Simulation summary

PBEsol predicts that ScInN₂ in P4̄m2 (ε_biax = +2% in the (001) plane, all other strains zero) has a mean nearest-neighbour distance of 2.135 Å, a shortest bond length from In to its first coordination sphere of 2.192 Å and a longest In–neighbour distance in the first coordination sphere of 2.192 Å.
PBEsol predicts that VTaB₂ in P6̄m2 (in the unit cell of VTaC₂) has a mean nearest-neighbour distance of 2.066 Å and an average nearest-neighbor distance at the 5-coordinate B site of 2.086 Å.
PBEsol gives NbW₃ in Pm3̄m (in the unit cell of NbIr₃) a mean nearest-neighbour distance of 2.745 Å and an average nearest-neighbor distance at the 12-coordinate W site of 2.745 Å.
PBEsol predicts that TaAl₃ in I4/mmm (in the unit cell of HfAl₃) has a mean nearest-neighbour distance of 2.767 Å and an average nearest-neighbor distance at the 12-coordinate Ta site of 2.889 Å.
PBEsol gives Sn₃Si₅ in P4̄m2 (in the unit cell of Ge₃Si₅) a mean nearest-neighbour distance of 2.367 Å and an average nearest-neighbor distance at the 4-coordinate Sn site of 2.430 Å.
PBEsol gives RuTaAl₂ in I4/mmm (in the unit cell of TiTaAl₂) a mean nearest-neighbour distance of 2.800 Å and an average nearest-neighbor distance at the 12-coordinate Ru site of 2.827 Å.
PBEsol predicts that TiAgPt2 in P-6m2 (on the lattice of TiAgAl2) has a mean nearest-neighbour distance of 2.711 Å and an average nearest-neighbor distance at the 12-coordinate Pt site of 2.835 Å.
PBEsol predicts that A15 Mo3Al in Pm-3n (on the lattice of Mo3Si) has a mean nearest-neighbour distance of 2.503 Å and an average nearest-neighbor distance at the 12-coordinate Al site of 2.718 Å.